| crystal | case | functional | remark | phonon-scattering resonance frequency f$_{res}$ [THz] |
|---|---|---|---|---|
| 4H-SiC | substitutional yttrium impurity at the carbon site (Y$_{C}$), 4H, C k site, +3 charge state, off-center Y, resembling a vacancy–interstitial pair | HSE06 (partly with r2SCAN force constants) + T-matrix | not checked against measurements; the defect's scattering is probably a little low; a weak resonance can come from the cell's size; from a small supercell, whose images affect the defect strongly | 3.9 |